First-principles data

| crystal | symmetry | case | theory | remark | result |
|---|---|---|---|---|---|
| amorphous In-Ga-O with In:Ga = 1:5 | - | Ga atom (bonded to 6 O; to 5 O without the defect; 2.26 Å from the defect) at interstitial H (charge -1; as a hydroxyl; nearest metals Ga at 2.2 Å, Ga at 2.3 Å, Ga at 2.3 Å, Ga at 2.6 Å and Ga at 2.7 Å) | HSE06 on r2SCAN geometries | such values missed their lab check; a learned potential made the glass; metals trap two of the electrons, and in HSE06 such forms are almost never as stable as charge +1; includes a lasting rearrangement of the glass | C_Q(⁷¹Ga) 18.0 MHz |
| C-doped AlSb (F-43m, 5.4×10²⁰ cm⁻³, 3.12% of Sb sites substituted) | - | periodic array of neutral dopants, at the undoped r2SCAN+rVV10 lattice, no spin-orbit coupling | r2SCAN | not checked against measurements | energy of the VBM above the Fermi level for the undoped host at the same hole concentration, assuming rigid bands 0.174 eV; density of states at the Fermi energy for a rigid-band model of the pristine host with equal hole density 4.7e+21 per eV per cm³ |
| beta-Ga<sub>2</sub>O<sub>3</sub> | - | substitutional Mn impurity at the Ga site (Mn<sub>Ga</sub>), octahedral Ga site, charge +1, 3 unpaired electrons, no free-carrier scattering, 1e20 defects/cm³, averaged over directions | HSE06 (partly with r2SCAN force constants) + T-matrix and Boltzmann transport | the same calculation in r2SCAN missed its lab check on dopants that give free carriers; the defect's scattering is probably a little low; leaves out scattering by the defect's spin or reorientation; probably a little high, from the phonon mesh | suppression of the phonon thermal conductivity at room temperature 4.4 %; thermal resistivity increment ΔW (300 K) 2.9 m K/kW |
| substitutional Hf at the Al site 2.1 Å below the Al/Ru-terminated RuAl(110) surface | - | - | rev-vdW-DF2 | this method missed its lab check on pure metals | formation energy of substitutional Hf on the Al site (referenced to the elemental solids) -0.50 eV; segregation energy ΔE<sub>seg</sub> referenced to a like site 4.2 Å beneath the surface (negative values favour this site) -0.08 eV |
| sphalerite-structure AlN:(Ga,Lu) with 16.7 at.% Ga and 16.7 at.% Lu relative to all cations | - | stress-free, one quasi-random Al32Ga8Lu8N48 cell | r2SCAN+rVV10 | not checked against measurements | total energy relative to the wurtzite structure 52.6 meV per formula unit |
| bare monoclinic HfO<sub>2</sub>(-111) slab | - | one impact of a neutral 25 eV He atom, incident along the normal, on a line that passes 0.80 Å from O 1.2 Å below the top and 1.59 Å from Hf 1.2 Å below the top, slab at 0 K, at the moment of the greatest force on the projectile | RPBE on r2SCAN geometries | not checked against measurements; one trajectory, not a mean | relative potential energy (reference: substrate at rest, projectile far from the surface) 16.53 eV |
| Mg3CdTe4 | P-43m | Pb on Cd's site, an ordered alloy | r2SCAN+rVV10 | - | number of unpaired electrons per defect of charge +2 0.0; number of unpaired electrons per defect of charge +1 1; number of unpaired electrons per defect of charge 0 0.0; Pb site-projected magnetic moment inside the PAW augmentation sphere, defect charge +1 0.08 μ_B |
| bare Ge(100), with buckled dimers (p(2×2)) | - | Cl atom (bonded to Si, and to Ge of the surface) of intact adsorbed Si2Cl6, coverage 0.78 per nm² | r2SCAN on r2SCAN+rVV10 geometries | at best metastable, as a reacted form is lower | ground-state Bader charge of Cl -0.67 e; Bader charge on core-ionised Cl, counting the hole's positive charge -0.05 e; gain in QTAIM electron population of the adsorbate due to the core hole (exaggerates the charge transfer) 0.28 |
| amorphous Ga-Zn-O with Ga:Zn = 5:1 | - | Ga atom (with a share of the trapped electrons; neighbours O at 1.86, 1.86 and 1.91 Å; nearest metal Ga at 2.40 Å; 1.43 Å from the defect) at an O vacancy (charge 0; the missing O was bonded to 3 Ga; nearest metals Ga at 1.4 Å, Ga at 1.6 Å, Ga at 2.6 Å, Ga at 3.3 Å and Ga at 3.3 Å) | r2SCAN | such values missed their lab check; a learned potential made the glass; includes a lasting rearrangement of the glass | C_Q(⁷¹Ga) -25.3 MHz; electric-field-gradient (EFG) asymmetry η 0.75 |
| Br-doped wurtzite CdSe (P6₃mc) with 6.25% of the Se sites replaced by Br (1.1×10²¹ cm⁻³) | - | periodic array of neutral dopants, at the undoped r2SCAN+rVV10 lattice, no spin-orbit coupling | LAK on r2SCAN geometries | not checked against measurements | n/N<sub>D</sub> 1 |
| amorphous In-Zn oxide (In:Zn = 1:5) | - | Zn atom (bonded to 4 O; 2.12 Å from the defect) at an O vacancy (charge +2; the missing O was bonded to 4 Zn; nearest metals Zn at 1.9 Å, Zn at 2.0 Å, Zn at 2.1 Å, Zn at 2.9 Å and Zn at 3.3 Å) | LAK on r2SCAN geometries | such values missed their lab check; a learned potential made the glass | zinc-67 quadrupolar coupling C_Q -10.0 MHz |
| reaction SiH2Cl2* → SiH2Cl* + Cl* on Si-terminated PtSi(011) (axes b < a < c) precovered with 3.8 CH2CHCH2 per nm² | - | 1.58 nm² cell | RPBE//rev-vdW-DF2 | not checked against measurements | ΔE of reaction with adsorbates at infinite separation -0.34 eV |
| N segregated to the coincidence interface between Rh(111) and TiN(001) | - | one solute atom per 1.00 nm², matched at 16:11 surface cells, rotated by 4.3°, TiN strained by 2.4% and -0.8% | RPBE | the same calculation in r2SCAN missed its lab check; an idealized interface, with no sites tried inside the TiN | free-surface minus interface segregation energy per solute atom (Rice-Wang, negative = embrittling), with the solute on the TiN fracture surface 0.33 eV |
| Cu diffusion along the coincidence interface of Ru(0001) with two sheets of graphene | - | matched at 13:16 surface cells, rotated by 13.9°, graphene strained by -1% and -1% | RPBE+D4 | the same calculation in r2SCAN missed its lab check; an idealized interface; its electronic state is unsure; its dispersion energy is unsure | Q = E<sub>f</sub> + E<sub>m</sub> along [2-1-10] (E<sub>f</sub> = 0 if no defect must form) 3.13 eV; Q = E<sub>f</sub> + E<sub>m</sub> along [01-10] (E<sub>f</sub> = 0 if no defect must form) 3.13 eV; activation energy in the easiest direction minus the bulk value -2.04 eV; difference between grain-boundary and bulk activation energies plus segregation energy (lowest-barrier direction) -3.06 eV |
| reaction EtCpH* → (EtCp)* + H* on Ni/Si-terminated NiSi(111) precovered with 1.9 (EtCp) per nm² | - | 1.54 nm² cell, EtCpH: 1-ethylcyclopentadiene | optB88-vdW//rev-vdW-DF2 | the same calculation in rev-vdW-DF2 missed its lab check on clean surfaces' barriers; any barrier to entering the layer is left out | transition-state energy relative to the gas-phase reactant -1.26 eV |
| cubic SrTiO3 | Pm-3m | Zn on Ti's site | DD-RSH-CAM | a further charge may be stable | highest stable charge state 0.00 e |
| Si<sub>0.5</sub>Ge<sub>0.5</sub>(100)-(2×1):H (one H per dimer atom) | - | etch step (*Si)GeH3 + H(g) → *Si• + GeH4(g) (H• breaking the last Ge-Si back bond, from the Ge side; once the site has reacted with 2 H2), at a site with one Ge that starts bonded to H at 1.53, H at 1.53, H at 1.54 and Si at 2.40 Å, whose 2.40 Å bond breaks, 1.22 nm² cell | r2SCAN+rVV10 | may include the relief of strain in an etched pit; one random arrangement of the alloy | dipole moment change Δμ<sub>z</sub> per cell (z pointing out of the surface, after minus before the step, any volatile product removed) 0.03 e Å |
| rutile GeO<sub>2</sub> | P4<sub>2</sub>/mnm | substitutional Cu impurity at the Ge site (Cu<sub>Ge</sub>), charge 0, spin 3/2, about Cs symmetry, nucleus: Cu with 6 O at 1.90 to 1.98 Å, part of the defect and with the most spin | HSE06 | not checked against measurements | ⁶³Cu quadrupole coupling constant C<sub>Q</sub> 12.1 MHz; EFG asymmetry (V<sub>xx</sub> − V<sub>yy</sub>)/V<sub>zz</sub> 0.45 |
| 2H-MoS2 (P63/mmc) with I on 2.08% of the S sites (7.7×10²⁰ cm⁻³) | - | bulk layered crystal, periodic array of neutral dopants, at the undoped r2SCAN+rVV10 lattice, no spin-orbit coupling | LAK on r2SCAN+rVV10 geometries | not checked against measurements; its carriers are neither clearly free nor bound | Ω<sub>cell</sub> × rms electron–dopant matrix element M<sub>kk</sub>′ for k and k′ 1.32 Å⁻¹ apart at 0.00 eV from the band edge 28 eV Å³ |
| ZrHfO<sub>4</sub> | Pc | substitutional Sr impurity at the Hf site (Sr<sub>Hf</sub>), polar orthorhombic phase, Hf and Zr in alternate (001) planes, charge 0 | r2SCAN | such values missed their lab check, which had only other elements; the frozen core may make Hf's shifts 10 to 20% too large | ΔE<sub>B</sub>(Hf 4f) w.r.t. perfect bulk (initial-state approx., 1 atom, 3.6 Å from defect center) -0.12 eV; ΔE<sub>B</sub>(Hf 4f) w.r.t. perfect bulk (initial-state approx., 1 atom, 3.7 Å from defect center) 0.14 eV |
| Ir(100) slab with a SiH adsorbate layer | - | 1.19 nm² cell | RPBE//rev-vdW-DF2 | - | mean formation energy per adsorbate at 0.8 per nm², against SiH<sub>4</sub>(g) and H<sub>2</sub>(g) -2.58 eV; mean formation energy per adsorbate at 2.5 per nm², against SiH<sub>4</sub>(g) and H<sub>2</sub>(g) -2.61 eV; mean formation energy per adsorbate at 5.0 per nm², against SiH<sub>4</sub>(g) and H<sub>2</sub>(g) -2.63 eV; mean formation energy per adsorbate at 7.6 per nm², against SiH<sub>4</sub>(g) and H<sub>2</sub>(g) -2.49 eV; mean formation energy per adsorbate at 8.4 per nm², against SiH<sub>4</sub>(g) and H<sub>2</sub>(g) -2.35 eV; mean formation energy per adsorbate at 10.1 per nm², against SiH<sub>4</sub>(g) and H<sub>2</sub>(g) -2.10 eV |
| amorphous In-Ga-Zn oxide (In:Ga:Zn = 2:3:1) | - | O atom (neighbours Ga at 1.87 Å (which has 4 O), In at 2.20 Å (6 O), Zn at 2.22 Å (5 O), In at 2.24 Å (6 O)), defect-free, quenched sample 7, 1 eV broadening, energy scale calibrated to ZnO's measured peak | LAK with a full core hole on r2SCAN geometries | such values missed their lab check; a learned potential made the glass | onset energy of the oxygen K-edge NEXAFS spectrum at the 0.25 Mb level 531.97 eV; centroid energy of the O K-edge absorption spectrum between 528 and 548 eV 538.26 eV; E<sub>peak</sub> (O K-edge XAS, peak 1 of 5) 533.2 eV; energy of the 2nd of 5 peaks in the O K-edge XANES 535.0 eV; O K-edge absorption peak energy (3rd of 5 peaks) 537.0 eV; energy of the 4th of 5 peaks in the oxygen K-edge X-ray absorption spectrum 539.5 eV |
| Cu(100)-supported Mn4 cluster | - | lowest form found, unreacted with the surface | r2SCAN+rVV10 | this method missed its lab check | energy gain per atom on clustering of isolated adatoms (positive if clustering is favorable) 0.26 eV; E_(N−1) + E<sub>1</sub> − E<sub>N</sub> (adsorbed clusters and isolated adatom) 0.43 eV; per-atom atomisation energy of the adsorbed cluster into gas-phase atoms, leaving the clean slab 3.08 eV; E_2 + E_2 − E<sub>N</sub> (adsorbed clusters, N the total number of atoms) 0.45 eV |
| the aqueous cleavage of the Ge-O bond of Ge(GeH3)3-OGeH3 (a cluster model of germanium's native oxide) by H3PO4 | - | 3 further explicit waters, etchant at 1 mol/L, associative path | ωB97M-V/C-PCM//B3LYP-D4 | this method missed its lab check | ΔG‡(25 °C, largest rise from reactants or any earlier minimum) 76.0 kJ mol⁻¹; decadic logarithm of the Eyring–Polanyi rate per bond in s⁻¹ at 25 °C with etchant at 1 mol dm⁻³ -0.5 |
| a-InGaZnO (In:Ga:Zn = 5:1:6) | - | O atom (bonded to 4 In; 2.95 Å from the defect) at interstitial H (charge +1; as a hydroxyl; nearest metals In at 2.6 Å, In at 2.7 Å, In at 2.7 Å, Zn at 2.9 Å and Ga at 2.9 Å) | LAK on r2SCAN geometries | such values missed their lab check; a learned potential made the glass; includes a lasting rearrangement of the glass | NQCC C_Q for ¹⁷O 3.33 MHz |
| wurtzite GaN | P6<sub>3</sub>mc | substitutional Pb impurity at the Ga site (Pb<sub>Ga</sub>), charge 0, spin 1/2, about C3v symmetry | r2SCAN on HSE06 geometries | - | N↑ − N↓ summed over all Ga atoms 0.03 electrons; N↑ − N↓ summed over all N atoms 0.79 electrons; N↑ − N↓ summed over all Pb atoms 0.18 electrons |
| atomic I adsorbed on Si-terminated tetragonal MoSi2(112) precovered with 3.6 (Cp) per nm² | - | 1.65 nm² cell | r2SCAN+rVV10//rev-vdW-DF2 | the same calculation in rev-vdW-DF2 missed its lab check on clean surfaces; the search may have missed a lower arrangement of the layer; the clean surface's cell may differ in width | change in adsorption energy relative to the clean surface (positive = weaker binding) 0.63 eV |
| a-InGaZnO (In:Ga:Zn = 1:3:6) | - | O atom (neighbours Ga at 1.94 Å (which has 4 O), Zn at 1.96 Å (4 O), Zn at 1.97 Å (4 O), Zn at 2.01 Å (3 O); 2.57 Å from the defect) at an O vacancy (charge +2; the missing O was bonded to 4 Zn; nearest metals Zn at 2.4 Å, Zn at 2.8 Å, Zn at 3.0 Å, Zn at 3.1 Å and Ga at 3.6 Å) | r2SCAN | such values missed their lab check; a learned potential made the glass; includes a lasting rearrangement of the glass | NQCC C_Q for ¹⁷O 3.38 MHz; electric-field-gradient (EFG) asymmetry η 0.63 |
| gas-phase ligand substitution of MoF<sub>5</sub> with SiH<sub>3</sub>N(CH<sub>3</sub>)<sub>2</sub>, giving Mo(N(CH<sub>3</sub>)<sub>2</sub>)F<sub>4</sub> and releasing SiH<sub>3</sub>F | - | - | PBE0-D3(BJ)//ωB97X-D3(BJ) | not checked against measurements | ΔH of reaction at 298 K -129.5 kJ mol⁻¹ |
| low-density non-crystalline InGaZnO<sub>4</sub> (mass density 5.24 g/cm³) | - | O atom (neighbours Zn at 1.90 Å (which has 4 O), In at 2.04 Å (4 O), In at 2.15 Å (5 O); 2.36 Å from the defect) at an O vacancy with one H 4.1 Å away (charge 0; as H on metal; the missing O was bonded to 2 In and 1 Zn; the metals nearest to the vacant site are In at 1.8 Å, In at 1.9 Å, Zn at 2.2 Å, Zn at 2.5 Å and In at 3.5 Å) | HSE06 on r2SCAN geometries | not checked against measurements; a learned potential made the glass; this form is never the stable one in HSE06 | A<sub>iso</sub>(¹⁷O) -40.1 MHz; ¹⁷O HFC tensor principal value of least magnitude -23.6 MHz; intermediate-magnitude ¹⁷O A-tensor principal component -23.9 MHz; principal ¹⁷O HFCC (largest in magnitude) -72.9 MHz |
| theta-Al<sub>2</sub>O<sub>3</sub> | - | defect pair of a substitutional Ga impurity at the Al site and an O monovacancy (Ga<sub>Al</sub>–V<sub>O</sub>), charge +1, spin 1/2, on the Al site with 4 O at a mean 1.77 Å and the O site with 3 Al at a mean 1.83 Å, about Cs symmetry, nucleus: O with 4 Al at 1.85 to 2.00 Å, 4.05 Å from the atom with the most spin | DD-PBE0 on HSE06 geometries | this charge is never the stable one | ¹⁷O hyperfine coupling (A<sub>xx</sub> + A<sub>yy</sub> + A<sub>zz</sub>)/3 -12.8 MHz; A<sub>dip</sub>(¹⁷O) (A∥ = A<sub>iso</sub> + 2A_dip) -2.38 MHz; spin density integrated over the atom's Voronoi cell 0.018 electrons |
| pre-reactive complex in the gas-phase reaction of GaF<sub>3</sub> with (CH<sub>3</sub>)<sub>3</sub>CNH<sub>2</sub> forming Ga((CH<sub>3</sub>)<sub>3</sub>CNH)F<sub>2</sub> and HF | - | singlet | ωB97X-D3(BJ) | - | H-F bond distance (bond that forms during the reaction) 2.68 angstrom; Mayer bond order for the hydrogen–fluorine bond established in the course of the reaction 0.00 |